First-principles data

G0W0@r2SCAN run on RbPd4Sb12 (space group Im-3) finished: τe at 2 eV (G₀W₀) = 6.7 fs, inelastic mean free path of electrons at 2 eV from one-shot GW = 2.7 nm, inelastic mean free path of electrons at 5 eV from one-shot GW = 1.1 nm, τh at 2 eV (G₀W₀) = 11.4 fs, hot-hole inelastic mean free path λh at 2 eV from one-shot GW = 3.3 nm
G0W0@r2SCAN run on Ga8CoSc2 (space group P4/mmm) finished: τe at 2 eV (G₀W₀) = 12.1 fs, inelastic mean free path of electrons at 2 eV from one-shot GW = 4.4 nm, inelastic mean free path of electrons at 5 eV from one-shot GW = 1.0 nm, τh at 2 eV (G₀W₀) = 6.7 fs, hot-hole inelastic mean free path λh at 2 eV from one-shot GW = 2.5 nm
G0W0@r2SCAN run on Zr4ZnN3 (space group P6_3/mmc) finished: τe at 2 eV (G₀W₀) = 6.9 fs, inelastic mean free path of electrons at 2 eV from one-shot GW = 3.2 nm, inelastic mean free path of electrons at 5 eV from one-shot GW = 0.6 nm, τh at 2 eV (G₀W₀) = 3.7 fs, hot-hole inelastic mean free path λh at 2 eV from one-shot GW = 1.8 nm
G0W0@r2SCAN run on GaIrLa2 (space group P2_1/m) finished: τe at 2 eV (G₀W₀) = 8.5 fs, inelastic mean free path of electrons at 2 eV from one-shot GW = 1.1 nm, inelastic mean free path of electrons at 5 eV from one-shot GW = 0.4 nm, τh at 2 eV (G₀W₀) = 6.8 fs, hot-hole inelastic mean free path λh at 2 eV from one-shot GW = 0.88 nm
G0W0@r2SCAN run on Hf3NaN4 (space group Pm-3m) finished: τe at 2 eV (G₀W₀) = 7.3 fs, inelastic mean free path of electrons at 2 eV from one-shot GW = 7.2 nm, inelastic mean free path of electrons at 5 eV from one-shot GW = 1.4 nm, τh at 2 eV (G₀W₀) = 14.3 fs, hot-hole inelastic mean free path λh at 2 eV from one-shot GW = 4.9 nm
G0W0@r2SCAN run on TiV2C (space group P4/nmm), start: r²SCAN finished: τe at 2 eV (G₀W₀) = 5.7 fs, inelastic mean free path of electrons at 2 eV from one-shot GW = 1.3 nm, τh at 2 eV (G₀W₀) = 3.6 fs, hot-hole inelastic mean free path λh at 2 eV from one-shot GW = 0.9 nm, inelastic mean free path of electrons at 5 eV from one-shot GW = 0.4 nm
G0W0@r2SCAN run on Sn2NiLi (space group R3m) finished: τe at 2 eV (G₀W₀) = 11.1 fs, inelastic mean free path of electrons at 2 eV from one-shot GW = 7.7 nm, inelastic mean free path of electrons at 5 eV from one-shot GW = 2.0 nm, τh at 2 eV (G₀W₀) = 7.7 fs, hot-hole inelastic mean free path λh at 2 eV from one-shot GW = 1.1 nm
G0W0@r2SCAN run on eta-Zn2Mg finished: τe at 2 eV (G₀W₀) = 10.7 fs, inelastic mean free path of electrons at 2 eV from one-shot GW = 11.0 nm, inelastic mean free path of electrons at 5 eV from one-shot GW = 2.8 nm, τh at 2 eV (G₀W₀) = 12.7 fs, hot-hole inelastic mean free path λh at 2 eV from one-shot GW = 11.2 nm
G0W0@r2SCAN run on Au3Nb (space group P4/mmm) finished: τe at 2 eV (G₀W₀) = 5.3 fs, inelastic mean free path of electrons at 2 eV from one-shot GW = 2.5 nm, inelastic mean free path of electrons at 5 eV from one-shot GW = 1.4 nm, τh at 2 eV (G₀W₀) = 6.8 fs, hot-hole inelastic mean free path λh at 2 eV from one-shot GW = 3.6 nm
G0W0@r2SCAN run on Nb3Au2 (space group I4/mmm) finished: τe at 2 eV (G₀W₀) = 6.7 fs, inelastic mean free path of electrons at 2 eV from one-shot GW = 1.9 nm, inelastic mean free path of electrons at 5 eV from one-shot GW = 0.78 nm, τh at 2 eV (G₀W₀) = 4.9 fs, hot-hole inelastic mean free path λh at 2 eV from one-shot GW = 1.6 nm
G0W0@r2SCAN run on Ag3Ti (space group P4/nmm) finished: τe at 2 eV (G₀W₀) = 5.1 fs, inelastic mean free path of electrons at 2 eV from one-shot GW = 2.62 nm, inelastic mean free path of electrons at 5 eV from one-shot GW = 1.2 nm, τh at 2 eV (G₀W₀) = 5.3 fs, hot-hole inelastic mean free path λh at 2 eV from one-shot GW = 3.4 nm
G0W0@r2SCAN run on Bi3Sb2Te2 (space group C2/m) finished: τe at 2 eV (G₀W₀) = 7.6 fs, inelastic mean free path of electrons at 2 eV from one-shot GW = 3.3 nm, inelastic mean free path of electrons at 5 eV from one-shot GW = 1.41 nm, τh at 2 eV (G₀W₀) = 11.9 fs, hot-hole inelastic mean free path λh at 2 eV from one-shot GW = 6.0 nm
G0W0@r2SCAN run on Mo3B2 (space group P4/mbm) finished: τe at 2 eV (G₀W₀) = 6.9 fs, inelastic mean free path of electrons at 2 eV from one-shot GW = 2.2 nm, inelastic mean free path of electrons at 5 eV from one-shot GW = 0.9 nm, τh at 2 eV (G₀W₀) = 10.9 fs, hot-hole inelastic mean free path λh at 2 eV from one-shot GW = 5.4 nm
G0W0@r2SCAN run on Hf3MgN4 (space group Pm-3m) finished: τe at 2 eV (G₀W₀) = 9.2 fs, inelastic mean free path of electrons at 2 eV from one-shot GW = 7.1 nm, inelastic mean free path of electrons at 5 eV from one-shot GW = 1.52 nm, τh at 2 eV (G₀W₀) = 6.0 fs, hot-hole inelastic mean free path λh at 2 eV from one-shot GW = 4.9 nm
G0W0@r2SCAN run on Pd4Ge (space group P-42_1c), start: r²SCAN finished: τe at 2 eV (G₀W₀) = 7.3 fs, inelastic mean free path of electrons at 2 eV from one-shot GW = 3.5 nm, τh at 2 eV (G₀W₀) = 3.0 fs, hot-hole inelastic mean free path λh at 2 eV from one-shot GW = 0.4 nm, inelastic mean free path of electrons at 5 eV from one-shot GW = 1.4 nm
G0W0@r2SCAN run on Sr4In2N (space group I41/amd) finished: τe at 2 eV (G₀W₀) = 6.5 fs, inelastic mean free path of electrons at 2 eV from one-shot GW = 1.9 nm, inelastic mean free path of electrons at 5 eV from one-shot GW = 0.4 nm, τh at 2 eV (G₀W₀) = 3.8 fs, hot-hole inelastic mean free path λh at 2 eV from one-shot GW = 1.1 nm
G0W0@r2SCAN run on AuPd3Ca2 (space group R-3m) finished: τe at 2 eV (G₀W₀) = 9.0 fs, inelastic mean free path of electrons at 2 eV from one-shot GW = 3.7 nm, inelastic mean free path of electrons at 5 eV from one-shot GW = 0.7 nm, τh at 2 eV (G₀W₀) = 7.2 fs, hot-hole inelastic mean free path λh at 2 eV from one-shot GW = 1.68 nm
G0W0@r2SCAN run on Al3Pd4Ge (space group R3) finished: τe at 2 eV (G₀W₀) = 11.8 fs, inelastic mean free path of electrons at 2 eV from one-shot GW = 6.1 nm, inelastic mean free path of electrons at 5 eV from one-shot GW = 2.6 nm, τh at 2 eV (G₀W₀) = 12.4 fs, hot-hole inelastic mean free path λh at 2 eV from one-shot GW = 4.45 nm
G0W0@r2SCAN run on BiLaTe (space group P4/nmm), start: r²SCAN (remark: a lower bound) finished: τe at 2 eV (G₀W₀) = 32.9 fs, inelastic mean free path of electrons at 2 eV from one-shot GW = 3.6 nm
G0W0@r2SCAN run on HfBeBi (space group Cmcm) finished: τe at 2 eV (G₀W₀) = 7.4 fs, inelastic mean free path of electrons at 2 eV from one-shot GW = 2.8 nm, inelastic mean free path of electrons at 5 eV from one-shot GW = 0.8 nm, τh at 2 eV (G₀W₀) = 4.5 fs, hot-hole inelastic mean free path λh at 2 eV from one-shot GW = 2.62 nm
G0W0@r2SCAN run on AgSbSe2 (silver antimony selenide) (space group R-3m) finished: τe at 2 eV (G₀W₀) = 23.0 fs, inelastic mean free path of electrons at 2 eV from one-shot GW = 15.4 nm, inelastic mean free path of electrons at 5 eV from one-shot GW = 2.3 nm, τh at 2 eV (G₀W₀) = 23.7 fs, hot-hole inelastic mean free path λh at 2 eV from one-shot GW = 17.3 nm
G0W0@r2SCAN run on Pd2Mg (space group Pnma) finished: τe at 2 eV (G₀W₀) = 9.6 fs, inelastic mean free path of electrons at 2 eV from one-shot GW = 8.7 nm, inelastic mean free path of electrons at 5 eV from one-shot GW = 1.7 nm, τh at 2 eV (G₀W₀) = 4.7 fs, hot-hole inelastic mean free path λh at 2 eV from one-shot GW = 0.8 nm
G0W0@r2SCAN run on Ni2Se (space group P4/nmm) finished: τe at 2 eV (G₀W₀) = 6.8 fs, inelastic mean free path of electrons at 2 eV from one-shot GW = 4.4 nm, inelastic mean free path of electrons at 5 eV from one-shot GW = 1.3 nm, τh at 2 eV (G₀W₀) = 1.2 fs, hot-hole inelastic mean free path λh at 2 eV from one-shot GW = 0.1 nm
G0W0@r2SCAN run on Ni3Nb4 (space group P6/mmm) finished: τe at 2 eV (G₀W₀) = 5.5 fs, inelastic mean free path of electrons at 2 eV from one-shot GW = 1.7 nm, inelastic mean free path of electrons at 5 eV from one-shot GW = 0.6 nm, τh at 2 eV (G₀W₀) = 4.5 fs, hot-hole inelastic mean free path λh at 2 eV from one-shot GW = 0.9 nm